DFT results

formula & symmetry & system & functional & interchain Eb (HSE06, no vdW) [meV/Å] \\
\hline
ScPS4 & P21/c & scheme: MBD-FI, parts: chains & HSE06 without dispersion (on r²SCAN+rVV10's structures) & -29 \\